Calculated properties

We ran DFT-r2SCAN on MnCoRhSb (F-43m, No. 216) and found that its ρ_calc is 9.58 g/cc, its ΔE vs. competing phases is 49 meV per atom, its atomization energy per atom is 4.31 eV per atom and its DOS at EF is 0.19 per eV per atom.

When Cu7Se4 (I41, No. 80) is calculated with DFT-r2SCAN, the ρ_calc is 6.49 g/cc, the ΔE vs. competing phases is 33 meV per atom, the atomization energy per atom is 3.54 eV per atom and the DOS at EF is 0.31 per eV per atom.

We ran r2SCAN+rVV10 on ErNb4Se8 (P63/mmc) and found that its ρ_calc is 6.61 g/cc, its ΔE vs. competing phases is -6 meV per atom and its DOS at EF is 0.31 per eV per atom.

We ran r2SCANh on Mg2Cr8Pd9Pt4Cd (P4/mmm, No. 123) and found that its ρ_calc is 10.70 g/cc and its ΔE vs. competing phases is 17 meV per atom.

When SrHf12C3N12 (C2/m, No. 12) is calculated with DFT-r2SCAN, the ρ_calc is 10.48 g/cc, the atomization energy per atom is 7.35 eV per atom and the DOS at EF is 0.089 per eV per atom.

We ran DFT-PBEsol on HgRhSiO4(OH) (Pnma, No. 62) and found that its ρ_calc is 7.30 g/cc and its ΔE vs. competing phases is 109 meV per atom.

When Sc2CuAs (Cmcm) is calculated with DFT-r2SCAN, the ρ_calc is 4.85 g/cc, the ΔE vs. competing phases is 86 meV per atom, the atomization energy per atom is 4.55 eV per atom and the DOS at EF is 0.74 per eV per atom.

When Au8RuV7O32 (Cmm2, No. 35) is calculated with r2SCAN+U+rVV10, the ρ_calc is 6.92 g/cc.

When MgZnO2 (P4/mmm, No. 123) is calculated with DFT-r2SCAN, the ρ_calc is 5.29 g/cc and the ΔE vs. competing phases is 45 meV per atom.

We ran r2SCAN+rVV10 on Li2HgS2 (C2/m) and found that its ρ_calc is 4.73 g/cc, its ΔE vs. competing phases is 24 meV per atom and its atomization energy per atom is 3.01 eV per atom.

When Ni(VO)2(PO4)2 (P21/c, No. 14) is calculated with r2SCAN+U, the ρ_calc is 3.75 g/cc and the ΔE vs. competing phases is -33 meV per atom.

When Y3Zn4Si4 (Immm, No. 71) is calculated with DFT-r2SCAN, the ρ_calc is 5.28 g/cc, the ΔE vs. competing phases is 7 meV per atom, the atomization energy per atom is 3.96 eV per atom and the DOS at EF is 0.26 per eV per atom.

When K2Sc6Te9 (P-31m) is calculated with r2SCAN+rVV10, the ρ_calc is 4.72 g/cc, the ΔE vs. competing phases is 39 meV per atom, the atomization energy per atom is 4.35 eV per atom and the DOS at EF is 0.34 per eV per atom.

We ran DFT-r2SCAN on Ta4SbSe (P4mm, No. 99) and found that its ρ_calc is 12.79 g/cc, its atomization energy per atom is 6.47 eV per atom and its DOS at EF is 0.429 per eV per atom.

When Nb2SnC (P-3m1, No. 164) is calculated with DFT-r2SCAN, the ρ_calc is 7.71 g/cc, the ΔE vs. competing phases is 108 meV per atom, the atomization energy per atom is 6.31 eV per atom and the DOS at EF is 0.40 per eV per atom. In the lab, Nb2SnC (P63/mmc) shows a density of 8.4 g/cm³.

We ran DFT-r2SCAN on Ra7Ba25O32 (R-3m, No. 166) and found that its ρ_calc is 6.58 g/cc, its ΔE vs. competing phases is 4 meV per atom and its atomization energy per atom is 5.08 eV per atom.

We ran DFT-r2SCAN on TlCuGaO4 (P21/m, No. 11) and found that its ρ_calc is 7.86 g/cc and its atomization energy per atom is 4.10 eV per atom.

When BaCdZnAs2 (Cmme, No. 67) is calculated with r2SCAN+rVV10, the ρ_calc is 6.33 g/cc, the ΔE vs. competing phases is 55 meV per atom and the atomization energy per atom is 3.04 eV per atom.

When Y2C2Te (C2/m, No. 12) is calculated with DFT-r2SCAN, the ρ_calc is 5.48 g/cc, the ΔE vs. competing phases is 19 meV per atom, the atomization energy per atom is 6.08 eV per atom and the DOS at EF is 0.35 per eV per atom.

We ran r2SCAN+rVV10 on FeZr4Ru3Te4 (Pm, No. 6) and found that its ρ_calc is 9.23 g/cc, its ΔE vs. competing phases is 284 meV per atom, its atomization energy per atom is 5.43 eV per atom and its DOS at EF is 0.31 per eV per atom.

We ran OFR2 on Fe2MnSi (Fm-3m) and found that its ρ_calc is 7.62 g/cc and its DOS at EF is 0.69 per eV per atom.

We ran DFT-r2SCAN on Y4Ni3Ge (Pmm2) and found that its ρ_calc is 5.99 g/cc, its ΔE vs. competing phases is 39 meV per atom, its atomization energy per atom is 4.82 eV per atom and its DOS at EF is 0.72 per eV per atom.

When Zn4S3Cl2 (Cmc21, No. 36) is calculated with r2SCAN+rVV10, the ρ_calc is 3.83 g/cc and the atomization energy per atom is 3.11 eV per atom.

When CeN (Fm-3m, No. 225) (NM calculation) is calculated with DFT-r2SCAN, the ρ_calc is 8.01 g/cc, the atomization energy per atom is 6.06 eV per atom and the DOS at EF is 1.167 per eV per atom. Experiment gives CeN (Fm-3m) a cohesive energy of 293 kcal/mol (six-coordinate structure). Experiment gives CeN (cubic, Fm-3m) a density of 8.09 g/cm³ (theoretical).

We ran r2SCAN+D4 on AuTiTe4 (P21/m, No. 11) and found that its ρ_calc is 7.67 g/cc and its DOS at EF is 0.637 per eV per atom.

When Hf8CdAl2PbN5 (P3m1, No. 156) is calculated with DFT-PBEsol, the ρ_calc is 11.89 g/cc, the ΔE vs. competing phases is 23 meV per atom and the DOS at EF is 0.26 per eV per atom.

When LiN4 (I41/amd, No. 141) is calculated with r2SCAN+rVV10, the ρ_calc is 1.77 g/cc, the ΔE vs. competing phases is 56 meV per atom, the atomization energy per atom is 4.32 eV per atom and the DOS at EF is 0.31 per eV per atom.

When Fe2VSi (Ama2, No. 40) is calculated with DFT-r2SCAN, the ρ_calc is 6.72 g/cc, the ΔE vs. competing phases is 126 meV per atom, the atomization energy per atom is 4.90 eV per atom and the DOS at EF is 0.79 per eV per atom.

We ran DFT-r2SCAN on Zr14N19 (C2/m, No. 12) and found that its ρ_calc is 5.68 g/cc, its ΔE vs. competing phases is 66 meV per atom and its atomization energy per atom is 6.89 eV per atom.

We ran DFT-r2SCAN on YNbN2 (P63/mmc, No. 194) and found that its ρ_calc is 7.16 g/cc, its ΔE vs. competing phases is 0 meV per atom and its atomization energy per atom is 6.68 eV per atom.

When Gd3Y5O12 (P1, No. 1) is calculated with DFT-r2SCAN, the ρ_calc is 6.04 g/cc, the ΔE vs. competing phases is 1 meV per atom and the atomization energy per atom is 7.15 eV per atom.

When ZnBe2S3 (P31, No. 144) is calculated with DFT-r2SCAN, the ρ_calc is 3.11 g/cc, the ΔE vs. competing phases is 19 meV per atom and the atomization energy per atom is 4.11 eV per atom.